DFT results

crystal, space group, case, functional, remark, average transverse strain [%]
In2ScGaO6, R3, -2.4% uniaxial strain along [11-20], DFT (PBE), -, 0.854
Sn3S5Se, P3m1, +1.5% uniaxial strain along [0001], PBE+D3(BJ), -, -0.130
FeInO3, "R32, #155", +3% [0001] uniaxial strain, DFT (PBE), -, -0.770
ordered Ge0.1Si0.9, "R3m, #160", +1.6% [0001] uniaxial strain, DFT (PBEsol), -, -0.281
MoRu4NbC6, "P-6m2, #187", +1.5% [0001] uniaxial strain, DFT (PBEsol), -, -0.407
HfZrO4, I41/a, -2.4% uniaxial strain along [001], DFT (PBEsol), -, 0.282
akimotoite (MgSiO3), "R-3, #148", +2% [0001] uniaxial strain, DFT (PBEsol), -, -0.244
C40 TaSi2, -, +3% [1-100] uniaxial strain, r2SCAN meta-GGA, -, -0.452
w-BN, P63mc, -2.4% uniaxial strain along [1-100], DFT (PBE), -, 0.241
Co6FeMn, "P4/mmm, #123", -0.8% [110] uniaxial strain, DFT-LDA, -, 0.188
Si7C, "P3m1, #156", -0.8% [11-20] uniaxial strain, DFT (PBE), -, 0.180
Nb2CuCo, P4/mmm, -1% uniaxial strain along [110], DFT (PBE), -, 0.474
ilmenite-type MgSnO3, R-3, +1.5% uniaxial strain along [0001], DFT (PBEsol), -, -0.294
L10 NiFe, "P4/mmm, #123", -3% [110] uniaxial strain, DFT (PBEsol), -, 1.220
TiTa2C3, "P-3m1, #164", -2.4% [0001] uniaxial strain, DFT (PBE), -, 0.591
Ti2LaNaO6, "P4/mmm, #123", +1.6% [110] uniaxial strain, DFT (PBEsol), -, -0.411
CeCsO2, "P4/mmm, #123", -1% [001] uniaxial strain, DFT-LDA, -, 0.101
Ni4Bi3Sb, P-6m2, +3% uniaxial strain along [1-100], DFT (PBEsol), -, -1.000
Sn5Li13, "P-3m1, #164", -0.8% [1-100] uniaxial strain, r2SCAN meta-GGA, -, 0.110
InAlO3, R3c, +1.5% uniaxial strain along [1-100], DFT (PBEsol), -, -0.439
ZnGaInO4, "R3m, #160", -3.6% [0001] uniaxial strain, DFT (PBEsol), -, 1.275
NiFe2Mn, "P4/mmm, #123", +1% [001] uniaxial strain, DFT-LDA, doubtful, -0.326
ordered Hg0.5Zn0.5Se0.25S0.25Te0.5, "P3m1, #156", -1.5% [0001] uniaxial strain, DFT (PBEsol), -, 0.437
InTlCu2Se4, "I-4, #82", -2.4% [001] uniaxial strain, DFT (PBE), -, 0.951
ordered In0.25Ga0.75N, "P3m1, #156", -0.8% [0001] uniaxial strain, DFT (PBE), -, 0.180
GaIn5P6, "P3m1, #156", -0.75% [0001] uniaxial strain, DFT (PBEsol), -, 0.179
Be2MgP2, "P-3m1, #164", -2.4% [11-20] uniaxial strain, DFT-LDA, -, 0.457
Mo3W2NbC6, "P3m1, #156", +1.5% [11-20] uniaxial strain, r2SCAN meta-GGA, -, -0.374
SiO2, "P6_522, #179", -0.75% [0001] uniaxial strain, DFT (PBEsol), -, 0.256
trigonal Se, -, +0.8% [11-20] uniaxial strain, PBE+D3(BJ), -, -0.187
ordered In0.5Ga0.5As0.5Sb0.5, "R3m, #160", +1.5% [11-20] uniaxial strain, DFT (PBEsol), -, -0.399
ordered In0.5Ga0.5P0.5As0.5, "P3m1, #156", -3% [0001] uniaxial strain, DFT (PBEsol), -, 0.691